First-principles data

Within PBEsol, an isolated sheet of NbWSe4 is found to have a WF of 5.4 eV.
Within optB88-vdW, InSbTe3 (No. 160) (remark: doubtful) is found to have a mean density of states in a window of roughly ±0.2 eV centred on E_F of 0.093 states/eV per atom.
TeSe5 (C2) was studied in PET-MAD-S 1.6 (machine-learned potential), where its B_0 equals 10 GPa.
Within HSE06@PBE, the (110) surface of SiCO4 (C2221) (4.4 Å film) is found to have an E_vac − E_VBM of 10.0 eV.
Within PBEsol, a (11-20)-oriented LiNiSSe surface (No. 156) (5.2 Å thick layer) is found to have a surface formation energy of 0.7 J/m².
Within PBEsol, cubic ZnTe is found to have a theoretical energy band gap of 1.3 eV. As measured, it has a band gap of 2.3 eV (zincblende).
Within PBEsol, a Pd_Ag center in Li3Ag (No. 194) (16.7% Pd doping) is found to have a lattice parameter a of 5.643 Å, a unit-cell parameter c of 4.637 Å, an average of the 12 shortest interatomic distances from the doping site of 2.758 Å and an atomic volume change ΔΩ/Ω_0 of -2.162 %.
Within optB88-vdW, a (111) film of CoSi2 (about 9 Å thick, with W for the outermost Si) is found to have a magnetic moment per atom of 0.1 Bohr magnetons per atom.
Within PBE+D3(BJ), Ga3Te2Se (No. 12) is found to have a heat of formation of -0.4 eV/atom.
A neutral V_Ge center (site 1 of 4) in ordered Ge0.8Si0.2 (No. 12) (cell size N_atoms = 30) was studied in r2SCAN0 (remark: doubtful), where its total magnetization of the cell equals 0.500 μB and its largest on-site spin moment equals 0.192 μB.
Within SevenNet-0+D3(BJ) (machine-learned potential), BiSbSeTe2 (No. 160) is found to have a B_0 of 40 GPa.
The (110) surface of zinc-blende GaN (F-43m) (8.0 Å film) was studied in PET-OMat-S (machine-learned potential), where its surface formation energy equals 1.7 J/m².
Within PBEsol, WMoIrCo5 (Amm2) is found to have a heat of formation of -0.2 eV/atom.
Within PBEsol, TiV2MoO8 (No. 2) is found to have a magnetic moment per atom of 0.3 Bohr magnetons per atom.
a (11-20)-oriented ordered AlAs0.5Sb0.5 surface (No. 160) (4.2 Å thick layer) was studied in PBEsol (remark: doubtful: it includes the strain energy of another functional's geometry), where its surface formation energy equals 0.6 J/m².
Al3In3P4As2 (Cm) was studied in PBE, where its heat of formation equals -0.4 eV/atom.
Within HSE06@PBE, the (11-20) surface of GeSi3 (R3m) (7.8 Å film, hydrogen-capped) is found to have a theoretical energy band gap of 1.8 eV.
A neutral V_As center (site 2 of 2) in BaSrIn4As4 (No. 164) (30-atom simulation cell, with respect to the elemental phases) was studied in PET-OMat-S (machine-learned potential), where its formation energy equals 2.1 eV.
Within PBEsol, MoAs2 (No. 12) is found to have a shortest interatomic distance of 2.440 Å.
Within PW91, Mg5AgAuZn5 (No. 6) (remark: doubtful) is found to have a mean density of states in a window of roughly ±0.4 eV centred on E_F of 0.326 states/eV per atom.
Within PBEsol, a (110)-oriented HgTe surface (No. 216) (4.7 Å thick layer) is found to have an electron affinity of 3.9 eV. Measurements on HgTe (F-43m) find an electron affinity of 5.5 eV.
a (010)-oriented Ti2IrCo2Al surface (No. 38) (5.6 Å thick layer) was studied in PBEsol, where its mean distance to the closest neighbouring atom equals 2.429 Å, its extent of the slab's atomic coordinates along the surface normal equals 4.250 Å and its shortest interatomic distance equals 2.326 Å.
Cd3ZnSe2S2 (No. 25) was studied in PBEsol, where its heat of formation equals -0.6 eV/atom.
Within SevenNet-l3i5 (machine-learned potential), W substituting for Ta in TaRuSb (F-43m) (1 in 8) is found to have a substitution energy E_sub of 1.8 eV.